DFT results

According to PBE+D3(BJ), monoclinic ordered Hf0.5Ti0.5Cl4 (P2) (remark: doubtful) has a hole effective mass (harmonic mean over directions) of 2.013 m₀.
According to rev-vdW-DF2, MnPO3 (C2/m) has a crystallographic density D_x of 3.769 g cm⁻³, a mean nearest-neighbour (NN) spacing of 1.688 angstrom, a lattice parameter a of 5.112 angstrom, a lattice parameter b of 8.853 angstrom, a lattice parameter c of 5.477 angstrom and a lattice angle β of the conventional cell of 107.8 °.
According to r2SCAN, C11b molybdenum digermanide (biaxially strained by -0.5% in the (001) plane) has a N(E) within ~0.2 eV of E_F of 0.162 states/eV per atom, an average electron speed at the Fermi level of 4.183 10⁵ m/s, an elastic strain energy of 1.059 meV per atom and an average in-plane normal stress (+ tensile, − compressive) of -2.056 GPa.
According to HSE06@PBE, trigonal ZrSnSSe3 (P3m1) has a theoretical E_gap of 1.21 eV.
At the PBE level, W2CoCu (P4/mmm) shows a N(E) within ~0.2 eV of E_F of 0.956 states/eV per atom and an average electron speed at the Fermi level of 3.821 10⁵ m/s.
At the r2SCAN+SOC level, orthorhombic zinc germanium dinitride (Ima2) (remark: doubtful: it includes the strain energy of another functional's geometry) shows a formation energy from the elements of 0.13 eV per atom.
According to PBEsol, ilmenite-type magnesium metasilicate (biaxially strained by -3% in the (0001) plane) has an elastic strain energy of 28.33 meV per atom and an average in-plane normal stress (+ tensile, − compressive) of -17.63 GPa.
At the GW (G0W0@PBE) level, ZnO (F-43m) (-1% biaxial strain in the (111) plane) shows a theoretical E_gap of 1.70 eV. In the lab, unstrained ZnO (zinc blende, F-43m) shows a band gap of 3.27 eV.
According to GFN1-xTB (tight binding), TaSi4C5 (P3m1) has a N(E) within ~0.2 eV of E_F of 0.318 states/eV per atom.
According to PBE, orthorhombic La2InAl2Sb (Imm2) has a lowest zone-center optical phonon frequency (negative if imaginary) of -48.83 cm^-1.
At the PBE level, high quartz (silicon(IV) oxide) (biaxially strained by +1.5% in the (11-20) plane) (remark: doubtful) shows an elastic strain energy of 3.865 meV per atom.
According to PET-OMAD-S (machine-learned potential), monoclinic Hf2ZrTiN4 (P2/m) (biaxially strained by +2% in the (001) plane) has an elastic strain energy of 11.09 meV per atom and an average in-plane normal stress (+ tensile, − compressive) of 7.964 GPa.